Simulation summary

- gaseous PdCl2(cod), name: dichloro(1,5-cyclooctadiene)palladium: binary-encounter-Bethe (BEB) theory on G0W0 levels//ωB97X-D3(BJ) (remark: not checked against measurements) 10 eV total electron ionisation (EI) cross-section 0.377 Å², 12 eV total electron ionisation (EI) cross-section 2.19 Å², 15 eV total electron ionisation (EI) cross-section 6.25 Å², 20 eV total electron ionisation (EI) cross-section 13.5 Å², 30 eV total electron ionisation (EI) cross-section 24.0 Å², 50 eV total electron ionisation (EI) cross-section 32.4 Å²
- diffusion of the pair of substitutional Si and a vacancy on Al sites along the Σ5 (210)[001] symmetric tilt grain boundary in L12 Al3Sc: GGA-PBEsol (remark: not checked against measurements) defect segregation energy, E_seg, from the Al3Sc bulk to the boundary (negative for attraction) -1.34 eV
- non-polar orthorhombic (Pbcn) Hf0.5Zr0.5O2 with C on 3.12% of the anion sites and compensating vacancies on 3.12% of the O sites, no applied stress, one SQS realization with cell contents Hf16Zr16C2O60: HSE06 on r2SCAN+rVV10 geometries (remark: not checked against measurements) ΔE_HOMO relative to the polar Pca2_1 phase, aligned at the anions 0.17 eV, CBM relative to the polar Pca21 phase's CBM, anion-aligned -0.17 eV
- solid Ti(C15H39N4Si3)(NHtBu) (C15H39N4Si3 has SMILES C[Si](C)(C)[N-]CCN(CC[N-][Si](C)(C)C)CC[N-][Si](C)(C)C), molecular crystal, space group Cc, 2 formula units per primitive cell, hypothetical packing copied from the Zr analogue, an ordered model of a disordered crystal: r2SCAN-D4//rev-vdW-DF2 (remark: the same calculation in rev-vdW-DF2 missed its lab check on differences between like compounds) ΔE_sub (static, no vibrations) 118.7 kJ/mol, ΔH_sub(298 K) 116.1 kJ/mol, D4 contribution to ΔE_sub (static) 91.6 kJ/mol
- Si-N cleavage reaction in the SiN_x wet etch by aqueous H3PO4 (model cluster Si(NH2)2(OH)-NHSiH3), 2 additional explicit H₂O, etchant at 1 mol L⁻¹, associative reaction path: r2SCAN-D4/SMD//B3LYP-D4 (remark: this method missed its lab check; the change with temperature is unreliable; probably overstates the barrier, as another protonated group would leave first; another path, with a much lower barrier, may be taken instead; ωB97M-V's Si-N barriers are far below those from measured etch rates) per-bond log10 TST rate (rate in s⁻¹) for 1 M etchant at T = 80 °C 6.8, per-bond log10 TST rate (rate in s⁻¹) for 1 M etchant at T = 160 °C 8.0
- baddeleyite-type HfO2, Sn_Hf-Ba_Hf pair, charge -1, spin 1/2, about C1 symmetry, nucleus: Hf with 8 O at 2.05 to 2.85 Å, 2.14 Å from the atom with the most spin: PBEsol on HSE06 geometries (remark: the isotropic part lacks core polarization) A_iso(¹⁷⁷Hf) -9.01 MHz, ¹⁷⁷Hf anisotropic hyperfine parameter b (A∥ = a + 2b) -0.41 MHz
- reaction of adsorbed HCOOH with adsorbed Cl to give adsorbed HCOO and adsorbed HCl on Rh(211) pre-covered with 5.6 Cl atoms per nm², A = 1.07 nm²: r2SCAN+rVV10//rev-vdW-DF2 (remark: not checked against measurements; the slab's lower magnetic state isn't used) reaction energy for separately adsorbed reactants and products 0.33 eV
- Zn_5 on a bare (110)-oriented rutile TiO2 substrate, lowest-energy structure found, unreacted with the surface: rev-vdW-DF2 (remark: the same calculation in r2SCAN+rVV10 missed its lab check; depends on the slab's thickness; the flat form isn't level) cluster binding energy per atom vs. separated adatoms on the surface (positive = bound) 0.35 eV, dissociation energy for loss of one atom as an isolated adatom 0.18 eV, energy per metal atom referenced to the bulk phase of the metal 0.46 eV, binding energy per atom relative to free atoms (positive = bound) 0.64 eV, binding energy relative to separate adsorbed clusters of 3 and 2 atoms (positive if bound) 0.14 eV